{"compound": "TbIr2Ge2", "system": "(100) film, about 8 Å thick, with Pt for the outermost Ir", "method": "DFT (PBEsol)", "DOS within ~0.2 eV of E_F [states/eV per atom]": 1.877, "spin polarization around the Fermi energy [%]": -67.86, "largest single-site spin moment (m_max) [μB]": 5.818}